Simulation summary

r2SCAN+rVV10 predicts that single W atom on freestanding monolayer 1H-WS2 with an O_S substitutional defect in the upper face (transition-state structure for through-plane migration across the sheet) has a smallest W···W distance of 2.46 angstrom and a structural deformation energy of the sheet of 8.15 eV.
r2SCAN predicts that the Σ21 (4-21)[11-2] symmetric tilt grain boundary in bcc W has a minimum W-W internuclear distance of 2.47 angstrom.